Simulation summary

We ran HSE06 hybrid DFT on tantalum incorporated on the vanadium sublattice (site 1 of 7) in V15Mn [#65] (1 out of 30) (remark: doubtful: it relaxed to a cell whose proportions differ from the given one's by over 8%) and found that its N(E) within ~0.4 eV of EF is 0.988 states/eV per atom.